Relaxed structures from a DFT study of CH4 adsorbed on Ru(10-15) precovered with 7.4 CH3 per nm²

They can include metastable forms and reference structures, such as a clean host or a free molecule. Learned potentials proposed many of the starting structures, and made any amorphous part.

A slab (C11H34Ru80), relaxed in rev-vdW-DF2 with the first 40 atoms held:
125
Lattice="12.5651 0 0 -1.1695 10.7792 0 0 0 25" pbc="T T F"
Ru 6.883 0.747 6
Ru 6.591 3.442 6
Ru 6.299 6.136 6
Ru 6.006 8.831 6
Ru 0.308 0.034 6.134
Ru 0.016 2.728 6.134
Ru -0.276 5.423 6.134
Ru -0.569 8.118 6.134
Ru 4.544 1.856 6.803
Ru 4.252 4.551 6.803
Ru 3.96 7.246 6.803
Ru 3.667 9.941 6.803
Ru 10.535 1.143 6.937
Ru 10.242 3.838 6.937
Ru 9.95 6.533 6.937
Ru 9.657 9.227 6.937
Ru 2.498 0.271 7.607
Ru 2.205 2.966 7.607
Ru 1.913 5.661 7.607
Ru 1.621 8.355 7.607
Ru 8.196 2.252 7.741
Ru 7.903 4.947 7.741
Ru 7.611 7.642 7.741
Ru 7.318 10.337 7.741
Ru 0.159 1.381 8.411
Ru -0.134 4.075 8.411
Ru -0.426 6.77 8.411
Ru -0.718 9.465 8.411
Ru 6.149 0.667 8.544
Ru 5.857 3.362 8.544
Ru 5.564 6.057 8.544
Ru 5.272 8.752 8.544
Ru 10.385 2.49 9.214
Ru 10.092 5.185 9.214
Ru 9.8 7.88 9.214
Ru 9.508 10.574 9.214
Ru 3.81 1.777 9.348
Ru 3.518 4.471 9.348
Ru 3.225 7.166 9.348
Ru 2.933 9.861 9.348
Ru 8.348 0.902 10.009
Ru 8.051 3.605 10.018
Ru 7.763 6.291 10.005
Ru 7.453 8.99 9.999
Ru 1.772 0.196 10.117
Ru 1.469 2.88 10.117
Ru 1.189 5.583 10.122
Ru 0.891 8.272 10.113
Ru 5.988 2.018 10.794
Ru 5.703 4.707 10.791
Ru 5.42 7.412 10.791
Ru 5.111 10.086 10.794
Ru 11.986 1.297 10.928
Ru 11.379 6.68 10.916
Ru 11.094 9.384 10.927
Ru 11.678 4.015 10.953
Ru 3.628 3.11 11.601
Ru 3.351 5.816 11.645
Ru 3.048 8.504 11.603
Ru 3.952 0.409 11.653
Ru 9.347 5.122 11.703
Ru 9.033 7.803 11.684
Ru 8.78 10.477 11.7
Ru 9.594 2.406 11.758
Ru 1.565 1.517 12.33
Ru 1.319 4.233 12.307
Ru 0.981 6.878 12.34
Ru 7.572 0.84 12.447
Ru 0.663 9.618 12.352
Ru 7.285 3.49 12.474
Ru 6.954 6.196 12.482
Ru 6.708 8.938 12.502
Ru 12.195 0 13.137
Ru 11.977 2.697 13.105
Ru 11.317 8 13.085
Ru 11.611 5.31 13.231
Ru 5.218 1.914 13.322
Ru 4.982 4.66 13.266
Ru 4.714 7.296 13.257
Ru 4.378 10.082 13.343
C 8.67 2.322 13.872
H 9.773 2.463 14.03
C 0.539 8.331 14.314
H 1.145 9.296 14.307
H 8.414 1.393 14.435
H 8.188 3.181 14.422
H 7.341 6.173 14.532
H 1.29 7.511 14.456
C 7.449 9.116 14.513
C 6.216 6.059 14.625
H 10.104 7.572 14.64
H 3.583 4.147 14.671
C 10.539 6.521 14.72
H 8.204 8.337 14.684
H 7.93 10.088 14.689
H 3.306 2.448 14.808
C 4.147 3.167 14.786
H 9.621 5.915 14.796
H 3.528 7.533 14.854
C 3.884 8.618 14.909
H -0.222 2.949 15.044
C 11.9 4.005 14.98
C 5.881 0.536 15.091
H 6.123 1.649 15.083
H 2.937 9.13 15.141
C 11.702 0.049 15.176
H 6.082 5.127 15.217
H 6.631 8.984 15.235
H 5.901 6.901 15.268
H -0.037 8.393 15.254
H 10.937 0.798 15.437
H 6.829 0.118 15.465
H 0.103 4.586 15.513
H 10.175 9.836 15.493
H 10.971 3.985 15.57
H 0.07 0.292 15.715
H 11.108 6.487 15.662
H 5.088 0.398 15.841
H 4.662 3.185 15.759
H 2.198 5.671 15.801
H 4.554 8.697 15.779
C 2.343 5.765 16.886
H 3.399 5.982 17.092
H 1.72 6.582 17.27
H 2.061 4.824 17.374

A slab (C11H34Ru80), relaxed in rev-vdW-DF2 with the first 40 atoms held:
125
Lattice="12.5651 0 0 -1.1695 10.7792 0 0 0 25" pbc="T T F"
Ru 6.883 0.747 6
Ru 6.591 3.442 6
Ru 6.299 6.136 6
Ru 6.006 8.831 6
Ru 0.308 0.034 6.134
Ru 0.016 2.728 6.134
Ru -0.276 5.423 6.134
Ru -0.569 8.118 6.134
Ru 4.544 1.856 6.803
Ru 4.252 4.551 6.803
Ru 3.96 7.246 6.803
Ru 3.667 9.941 6.803
Ru 10.535 1.143 6.937
Ru 10.242 3.838 6.937
Ru 9.95 6.533 6.937
Ru 9.657 9.227 6.937
Ru 2.498 0.271 7.607
Ru 2.205 2.966 7.607
Ru 1.913 5.661 7.607
Ru 1.621 8.355 7.607
Ru 8.196 2.252 7.741
Ru 7.903 4.947 7.741
Ru 7.611 7.642 7.741
Ru 7.318 10.337 7.741
Ru 0.159 1.381 8.411
Ru -0.134 4.075 8.411
Ru -0.426 6.77 8.411
Ru -0.718 9.465 8.411
Ru 6.149 0.667 8.544
Ru 5.857 3.362 8.544
Ru 5.564 6.057 8.544
Ru 5.272 8.752 8.544
Ru 10.385 2.49 9.214
Ru 10.092 5.185 9.214
Ru 9.8 7.88 9.214
Ru 9.508 10.574 9.214
Ru 3.81 1.777 9.348
Ru 3.518 4.471 9.348
Ru 3.225 7.166 9.348
Ru 2.933 9.861 9.348
Ru 8.348 0.9 10.008
Ru 8.051 3.604 10.014
Ru 7.764 6.29 10.006
Ru 7.454 8.99 10
Ru 1.772 0.194 10.118
Ru 1.464 2.879 10.115
Ru 1.189 5.585 10.123
Ru 0.896 8.273 10.117
Ru 5.984 2.021 10.79
Ru 5.703 4.705 10.788
Ru 5.423 7.41 10.794
Ru 5.116 10.086 10.801
Ru 11.984 1.298 10.929
Ru 11.379 6.681 10.915
Ru 11.095 9.384 10.926
Ru 11.677 4.015 10.955
Ru 3.615 3.115 11.587
Ru 3.35 5.819 11.643
Ru 3.059 8.512 11.622
Ru 3.947 0.434 11.65
Ru 9.346 5.12 11.701
Ru 9.032 7.8 11.685
Ru 8.78 10.476 11.701
Ru 9.595 2.407 11.752
Ru 1.567 1.52 12.328
Ru 1.316 4.236 12.308
Ru 0.985 6.877 12.336
Ru 7.569 0.842 12.449
Ru 0.659 9.62 12.357
Ru 7.282 3.482 12.476
Ru 6.959 6.187 12.481
Ru 6.715 8.934 12.502
Ru 12.19 0.004 13.136
Ru 11.978 2.699 13.108
Ru 11.316 8 13.085
Ru 11.612 5.315 13.23
Ru 5.223 1.893 13.328
Ru 4.994 4.657 13.259
Ru 4.703 7.28 13.26
Ru 4.374 10.069 13.325
C 8.677 2.321 13.866
H 9.779 2.469 14.022
C 0.501 8.368 14.344
H 1.115 9.327 14.315
H 8.43 1.384 14.42
H 8.189 3.172 14.423
H 7.342 6.176 14.516
H 1.238 7.545 14.508
C 7.426 9.121 14.525
C 6.224 6.006 14.631
H 10.096 7.576 14.637
H 3.683 4.168 14.704
C 10.538 6.528 14.719
H 8.171 8.333 14.703
H 7.919 10.087 14.699
C 4.246 3.18 14.82
H 9.624 5.916 14.793
H 3.394 2.477 14.883
H 3.411 7.537 14.862
C 3.84 8.583 14.891
H -0.215 2.957 15.045
C 11.903 4.011 14.979
C 5.821 0.838 15.11
H 2.938 9.189 15.086
H 5.232 10.649 15.111
C 11.688 0.067 15.172
H 5.868 6.887 15.203
H 6.149 5.13 15.303
H -0.082 8.467 15.277
H 6.61 9.004 15.253
H 10.925 0.818 15.432
H 6.57 1.542 15.509
H 0.103 4.595 15.512
H 10.155 9.855 15.487
H 10.973 3.99 15.569
H 0.055 0.305 15.715
H 11.106 6.497 15.661
H 4.996 0.733 15.831
H 4.786 3.214 15.778
H 2.201 5.63 15.807
H 4.509 8.651 15.762
C 2.347 5.732 16.891
H 3.399 5.972 17.095
H 1.708 6.538 17.273
H 2.086 4.788 17.383

A slab (C11H34Ru80), relaxed in rev-vdW-DF2 with the first 40 atoms held:
125
Lattice="12.5651 0 0 -1.1695 10.7792 0 0 0 25" pbc="T T F"
Ru 6.883 0.747 6
Ru 6.591 3.442 6
Ru 6.299 6.136 6
Ru 6.006 8.831 6
Ru 0.308 0.034 6.134
Ru 0.016 2.728 6.134
Ru -0.276 5.423 6.134
Ru -0.569 8.118 6.134
Ru 4.544 1.856 6.803
Ru 4.252 4.551 6.803
Ru 3.96 7.246 6.803
Ru 3.667 9.941 6.803
Ru 10.535 1.143 6.937
Ru 10.242 3.838 6.937
Ru 9.95 6.533 6.937
Ru 9.657 9.227 6.937
Ru 2.498 0.271 7.607
Ru 2.205 2.966 7.607
Ru 1.913 5.661 7.607
Ru 1.621 8.355 7.607
Ru 8.196 2.252 7.741
Ru 7.903 4.947 7.741
Ru 7.611 7.642 7.741
Ru 7.318 10.337 7.741
Ru 0.159 1.381 8.411
Ru -0.134 4.075 8.411
Ru -0.426 6.77 8.411
Ru -0.718 9.465 8.411
Ru 6.149 0.667 8.544
Ru 5.857 3.362 8.544
Ru 5.564 6.057 8.544
Ru 5.272 8.752 8.544
Ru 10.385 2.49 9.214
Ru 10.092 5.185 9.214
Ru 9.8 7.88 9.214
Ru 9.508 10.574 9.214
Ru 3.81 1.777 9.348
Ru 3.518 4.471 9.348
Ru 3.225 7.166 9.348
Ru 2.933 9.861 9.348
Ru 8.348 0.9 10.009
Ru 8.051 3.604 10.013
Ru 7.764 6.291 10.005
Ru 7.454 8.989 9.999
Ru 1.772 0.193 10.119
Ru 1.464 2.879 10.115
Ru 1.188 5.584 10.123
Ru 0.897 8.273 10.117
Ru 5.983 2.021 10.791
Ru 5.702 4.706 10.788
Ru 5.423 7.411 10.794
Ru 5.116 10.087 10.802
Ru 11.984 1.297 10.932
Ru 11.379 6.682 10.914
Ru 11.094 9.385 10.928
Ru 11.676 4.014 10.955
Ru 3.614 3.115 11.587
Ru 3.351 5.819 11.641
Ru 3.061 8.511 11.623
Ru 3.946 0.434 11.651
Ru 9.347 5.122 11.7
Ru 9.032 7.801 11.685
Ru 8.777 10.476 11.701
Ru 9.595 2.408 11.752
Ru 1.569 1.519 12.329
Ru 1.317 4.234 12.306
Ru 0.984 6.879 12.337
Ru 7.568 0.842 12.448
Ru 0.66 9.618 12.358
Ru 7.283 3.484 12.474
Ru 6.961 6.187 12.481
Ru 6.713 8.932 12.502
Ru 12.193 0.007 13.135
Ru 11.979 2.699 13.111
Ru 11.314 7.998 13.085
Ru 11.614 5.315 13.229
Ru 5.225 1.894 13.327
Ru 4.995 4.662 13.259
Ru 4.7 7.28 13.261
Ru 4.373 10.069 13.324
C 8.684 2.333 13.863
H 9.784 2.491 14.025
C 0.511 8.341 14.333
H 1.132 9.295 14.311
H 8.442 1.394 14.416
H 8.187 3.181 14.418
H 7.348 6.176 14.504
H 1.247 7.511 14.486
C 7.414 9.111 14.528
C 6.233 5.987 14.631
H 10.091 7.566 14.636
H 3.692 4.184 14.727
C 10.537 6.52 14.719
H 8.181 8.342 14.699
H 7.878 10.088 14.714
C 4.262 3.198 14.829
H 9.626 5.904 14.795
H 3.419 2.486 14.889
H 3.402 7.526 14.886
C 3.843 8.567 14.897
H -0.17 2.969 15.034
C 11.965 4.031 14.979
C 11.602 0.095 15.144
C 5.845 0.843 15.103
H 2.95 9.19 15.078
H 5.247 10.646 15.097
H 5.869 6.872 15.193
H 10.769 0.787 15.345
H 6.183 5.123 15.319
H -0.063 8.432 15.272
H 6.601 8.961 15.253
H 6.606 1.538 15.495
H 0.196 4.605 15.481
H 10.136 9.865 15.472
H 11.059 4.025 15.604
H 12.482 0.423 15.72
H 11.105 6.492 15.662
H 5.028 0.746 15.832
H 4.812 3.224 15.782
H 4.514 8.644 15.765
H 2.406 0.381 15.943
C 2.513 0.265 17.03
H 2.133 10.314 17.249
H 2.776 1.233 17.476
H 0.395 10.692 17.453

A slab (C11H34Ru80), relaxed in rev-vdW-DF2 with the first 40 atoms held:
125
Lattice="12.5651 0 0 -1.1695 10.7792 0 0 0 25" pbc="T T F"
Ru 6.883 0.747 6
Ru 6.591 3.442 6
Ru 6.299 6.136 6
Ru 6.006 8.831 6
Ru 0.308 0.034 6.134
Ru 0.016 2.728 6.134
Ru -0.276 5.423 6.134
Ru -0.569 8.118 6.134
Ru 4.544 1.856 6.803
Ru 4.252 4.551 6.803
Ru 3.96 7.246 6.803
Ru 3.667 9.941 6.803
Ru 10.535 1.143 6.937
Ru 10.242 3.838 6.937
Ru 9.95 6.533 6.937
Ru 9.657 9.227 6.937
Ru 2.498 0.271 7.607
Ru 2.205 2.966 7.607
Ru 1.913 5.661 7.607
Ru 1.621 8.355 7.607
Ru 8.196 2.252 7.741
Ru 7.903 4.947 7.741
Ru 7.611 7.642 7.741
Ru 7.318 10.337 7.741
Ru 0.159 1.381 8.411
Ru -0.134 4.075 8.411
Ru -0.426 6.77 8.411
Ru -0.718 9.465 8.411
Ru 6.149 0.667 8.544
Ru 5.857 3.362 8.544
Ru 5.564 6.057 8.544
Ru 5.272 8.752 8.544
Ru 10.385 2.49 9.214
Ru 10.092 5.185 9.214
Ru 9.8 7.88 9.214
Ru 9.508 10.574 9.214
Ru 3.81 1.777 9.348
Ru 3.518 4.471 9.348
Ru 3.225 7.166 9.348
Ru 2.933 9.861 9.348
Ru 8.348 0.9 10.009
Ru 8.051 3.604 10.013
Ru 7.764 6.292 10.008
Ru 7.454 8.99 10
Ru 1.773 0.193 10.12
Ru 1.463 2.878 10.112
Ru 1.19 5.585 10.121
Ru 0.895 8.275 10.117
Ru 5.983 2.021 10.791
Ru 5.703 4.706 10.787
Ru 5.422 7.412 10.794
Ru 5.117 10.087 10.801
Ru 11.984 1.299 10.931
Ru 11.378 6.684 10.915
Ru 11.096 9.381 10.931
Ru 11.675 4.014 10.957
Ru 3.613 3.114 11.586
Ru 3.353 5.815 11.639
Ru 3.056 8.511 11.626
Ru 3.946 0.434 11.65
Ru 9.347 5.122 11.7
Ru 9.036 7.801 11.685
Ru 8.777 10.477 11.701
Ru 9.596 2.41 11.751
Ru 1.57 1.521 12.328
Ru 1.318 4.236 12.303
Ru 0.995 6.864 12.318
Ru 7.568 0.843 12.449
Ru 0.658 9.624 12.365
Ru 7.283 3.484 12.474
Ru 6.961 6.188 12.481
Ru 6.71 8.931 12.502
Ru 12.184 0.015 13.131
Ru 11.981 2.702 13.114
Ru 11.331 8.003 13.1
Ru 11.629 5.33 13.228
Ru 5.226 1.897 13.328
Ru 5 4.665 13.258
Ru 4.688 7.282 13.263
Ru 4.37 10.07 13.323
C 8.683 2.338 13.863
H 9.784 2.499 14.018
H 1.075 9.407 14.324
H 8.446 1.399 14.417
H 8.187 3.184 14.42
C 0.396 8.495 14.442
H 7.336 6.179 14.496
C 7.398 9.103 14.534
C 6.225 5.963 14.634
H 10.103 7.576 14.638
H 3.71 4.195 14.733
C 10.559 6.533 14.725
H 1.076 7.657 14.695
H 8.182 8.351 14.699
H 7.838 10.089 14.73
C 4.275 3.206 14.832
H 9.651 5.911 14.799
H 3.427 2.5 14.895
H 3.349 7.539 14.859
C 3.808 8.572 14.886
H -0.147 2.978 15.036
C 11.986 4.038 14.978
C 11.565 0.124 15.132
C 5.844 0.837 15.101
H 2.922 9.207 15.059
H 5.244 10.639 15.092
H 5.84 6.858 15.17
H 10.771 0.857 15.345
H -0.198 8.748 15.337
H 6.587 8.927 15.255
H 6.206 5.126 15.354
H 10.042 9.906 15.438
H 6.606 1.529 15.497
H 0.217 4.616 15.475
H 11.081 4.035 15.604
H 12.46 0.392 15.716
H 11.125 6.513 15.667
H 5.026 0.738 15.829
H 4.827 3.229 15.783
H 4.47 8.635 15.763
H 2.429 0.549 15.938
C 2.304 0.731 17.014
H 1.744 1.663 17.158
H 3.287 0.818 17.493
H 0.581 10.676 17.463
